Simulation summary

## Sr5Ca2Al7 (R-3m, #166)
DFT-r2SCAN results
E_f: -0.22 eV per atom

## K2PdTe (Cmcm, #63)
DFT-r2SCAN results
E_f: -0.82 eV per atom

## LuSBr (Pmmn, #59)
r2SCANh results
E_f: -2.29 eV per atom

## MnVOF5 (P1, #1)
r2SCAN+U results
E_f: -2.82 eV per atom

## Co3NiPtCu (C2, #5)
DFT-r2SCAN results
E_f: 0.01 eV per atom

## Ac3Pt4Ge4 (C2/m, #12)
DFT-r2SCAN results
E_f: -1.07 eV per atom

## Rb3Au3Sb2 (R-3m, #166)
DFT-r2SCAN results
E_f: -0.55 eV per atom

## KZnP (P213, #198)
HSEsol results
E_f: -0.41 eV per atom

## CdSbS2Br (C2/m, #12)
DFT-r2SCAN results
E_f: -0.64 eV per atom

## Na3SbS4 (I-42m, #121)
r2SCAN+rVV10 results
E_f: -0.88 eV per atom

## CeFeO3 orthoferrite
DFT-r2SCAN results
E_f: -2.77 eV per atom

## Au4Ti5N4 (R-3m)
DFT-r2SCAN results
E_f: -1.29 eV per atom

## Cs2PbLa2S5 (R3m)
r2SCAN+rVV10 results
E_f: -1.88 eV per atom

## Li2NiFe2O5 (Cmcm, #63)
r2SCAN+U results
E_f: -1.76 eV per atom

## ZrW2Si6 (I4/mmm, #139), no spin
DFT-r2SCAN results
E_f: -0.32 eV per atom

## C3H3S2I (Fmm2, #42)
r2SCAN+D4 results
E_f: 0.07 eV per atom

## RbCu3O4 (P4/mmm, #123)
DFT-r2SCAN results
E_f: -0.91 eV per atom

## FeCuSb (P4/nmm)
DFT-PBE results
E_f: 0.04 eV per atom

## Li4Mn3O8 (F222)
r2SCAN+U results
E_f: -2.06 eV per atom

## Li2SiF6 (R3, #146)
DFT-HSE06 results
E_f: -3.25 eV per atom
lab value: Li2SiF6 (P321): formation enthalpy = -2880 kJ/mol (298.15 K)

## Cd(NH2)I (Pmm2, #25)
r2SCAN+rVV10 results
E_f: -0.42 eV per atom

## Ba2TiO4 (Ama2, #40)
DFT-r2SCAN results
E_f: -3.25 eV per atom
lab value: Ba2TiO4 (P21/c): formation enthalpy = -2243 kJ/mol (298 K)

## CsTlHgSe2 (Pmc21, #26)
r2SCAN+rVV10 results
E_f: -0.67 eV per atom

## EuScAl2O6 (Pmc21, #26)
DFT-r2SCAN results
E_f: -3.39 eV per atom

## CaNiGa2 (Cmcm, #63)
DFT-r2SCAN results
E_f: -0.53 eV per atom

## BaTa2O5F2 (I4/mmm)
r2SCAN+rVV10 results
E_f: -3.35 eV per atom

## TlAgB2Se4 (P2/m, #10)
r2SCAN+rVV10 results
E_f: -0.15 eV per atom

## V3AsSe3 (P63/m, #176)
DFT-r2SCAN results
E_f: -0.87 eV per atom

## SrSi2O5 (C2/c, #15), no spin
DFT-PBE results
E_f: -2.77 eV per atom

## VO (P63/mmc, #194)
DFT-r2SCAN results
E_f: -2.22 eV per atom
lab value: VO (cubic, Fm-3m): formation enthalpy = -432 kJ/mol

## Bi2ScGaO6 (Cm, #8)
r2SCAN+rVV10 results
E_f: -2.14 eV per atom

## Ni2Co3O8 (R-3m, #166)
DFT-r2SCAN results
E_f: -1.12 eV per atom